{"formula": "Cd2OSe", "sg": "P4/nmm, tetragonal", "xc": "GGA-PBEsol", "formation energy from the elements [eV/atom]": -0.71}
{"formula": "As2Ga6NP3", "sg": "Pm, monoclinic", "xc": "HSE06 hybrid DFT", "remark": "doubtful: it includes the strain energy of another functional's geometry", "formation energy from the elements [eV/atom]": -0.38}
{"formula": "Al2BaO6Sn", "sg": "P4/mmm, tetragonal", "xc": "r2SCAN+rVV10", "remark": "doubtful: it includes the strain energy of another functional's geometry", "formation energy from the elements [eV/atom]": -2.59}
{"formula": "Al2BInSb4", "sg": "P-4m2, tetragonal", "xc": "MS-PBEl", "remark": "doubtful: it includes the strain energy of another functional's geometry", "formation energy from the elements [eV/atom]": 0.12}
{"formula": "PdRhSc2", "sg": "P4/mmm, tetragonal", "xc": "PET-OMat-S (machine-learned potential)", "formation energy from the elements [eV/atom]": -0.94}
{"formula": "Au8Bi2Sb", "sg": "C2/m", "xc": "GGA-PBEsol", "formation energy from the elements [eV/atom]": 0.04}
{"formula": "Mg7Se6Te", "sg": "R3m, rhombohedral", "xc": "SevenNet-l3i5 (machine-learned potential)", "formation energy from the elements [eV/atom]": -1.19}
{"formula": "Ge4Si7Sn", "sg": "P3m1, trigonal", "xc": "PET-MAD-S 1.6 (machine-learned potential)", "formation energy from the elements [eV/atom]": 0.05}
{"formula": "PbPd6Sb", "sg": "Cm, monoclinic", "xc": "GGA-PBEsol", "formation energy from the elements [eV/atom]": -0.35}
{"formula": "MgRu2Ta", "sg": "Fm-3m, cubic", "xc": "r2SCAN meta-GGA", "formation energy from the elements [eV/atom]": -0.39}
{"formula": "SSbY", "sg": "P4/nmm, tetragonal", "xc": "r2SCAN meta-GGA", "formation energy from the elements [eV/atom]": -1.62}
{"formula": "AlGePtY", "sg": "Cmcm, orthorhombic", "xc": "vdW-DF3-opt2", "remark": "doubtful: it includes the strain energy of another functional's geometry", "formation energy from the elements [eV/atom]": -1.00}
{"formula": "Cu3Fe6Ni2Pd", "sg": "P4/mmm, tetragonal", "xc": "BLYP", "remark": "doubtful: it includes the strain energy of another functional's geometry", "formation energy from the elements [eV/atom]": 0.10}
{"formula": "2H-LiSe2Ta", "xc": "SevenNet-0 (machine-learned potential)", "formation energy from the elements [eV/atom]": -0.98}
{"formula": "As2Cu2Er", "sg": "P-3m1, trigonal", "xc": "GGA-PBEsol", "formation energy from the elements [eV/atom]": -0.60}
{"formula": "NbNi7", "sg": "P-6m2", "xc": "r2SCAN meta-GGA", "formation energy from the elements [eV/atom]": -0.06}